Computed values

With PBEsol, we obtain for As substituting for Se (site 1 of 3) in La3CuGeSe7 (P63) (1 in 14) a substitution energy of 2.03 eV.
With PBE, we obtain for the (111) surface of fluorite-type CoSi2 (Fm-3m) (6.2 Å film) a DOS within ~0.2 eV of E$_F$ of 0.565 states/eV per atom.
With PET-MAD-S 1.6 (machine-learned potential), we obtain for the (110) surface plane of ordered Sc$_{0.6}$In$_{0.4}$N (I4/mmm) (9.1 Å film) a surface formation energy of 1.17 J/m2.
In experiments on In (I4/mmm), the mean surface energy is 0.674 J/m² (high temperature, near melting point). With r²SCAN+D4, we obtain for the (001) surface plane of fcc indium metal (9.2 Å film) a surface formation energy of 0.46 J/m2.
With LDA, we obtain for GeSi$_3$C$_3$Sn (R3m) a DOS within ~0.2 eV of E$_F$ of 0.130 states/eV per atom.
Calculations on As replacing S (site 2 of 3) in ordered WS$_{1.5}$Se$_{0.5}$ (P3m1) (1 in 12) with PBE+D3(BJ) yield a cell parameter a of 3.198 Å, a c-axis length of 12.19 Å, an average of the 3 shortest interatomic distances from the doping site of 2.524 Å and a change in average atomic volume of 0.093 %.
Calculations on a neutral Ge vacancy (site 1 of 4) in ordered Si$_{0.5}$Ge$_{0.5}$ (R3m) (32-atom cell, Ge-rich) with PBE (remark: doubtful) yield an energy of formation of 3.03 eV.
With AM05, we obtain for the (11$\bar{2}$0) surface plane of VNbCN (P3m1) (8.7 Å film) a DOS within ~0.2 eV of E$_F$ of 0.695 states/eV per atom.